Computed values

| Formula | Space group | Case | Method | Remark | V/N [A^3/atom] |
|---|---|---|---|---|---|
| SnSi7 | P-4m2 | - | PET-OMAD-S (machine-learned potential) | - | 22 |
| Li2ZnSiS2Te2 | C2 | - | PBEsol | - | 23 |
| triclinic C22H15I2O6P | P1 | - | SevenNet-0+D3(BJ) (machine-learned potential) | - | 12 |
| rhombohedral nickel chromium tin oxide (NiCr2SnO6) | R3 | - | PBEsol | - | 10 |
| hexagonal yttrium cobalt aluminum boride (Y2Co6Al3B) | P-6m2 | -2% uniaxial strain along [0001] | PBEsol | - | 13 |
| tetragonal intermetallic Ta2WFe | P4/mmm | spins alternating (001) planes | PBEsol | - | 15 |
| V2Ru | I4/mmm | - | HSE06 | - | 13 |
| orthorhombic manganese iron boride (MnFe2B4) | Immm | - | LDA | doubtful | 7 |
| Ru3Ir4Co | Amm2 | - | PBEsol | - | 13 |
| tetragonal intermetallic V2MoIr9 | P4/mmm | - | SevenNet-0 (machine-learned potential) | - | 14 |
| Au5In | P2/m | - | BEEF-vdW | - | 19 |
| triclinic AsSI (arsenic sulfoiodide) | P-1 | - | LDA | doubtful | 27 |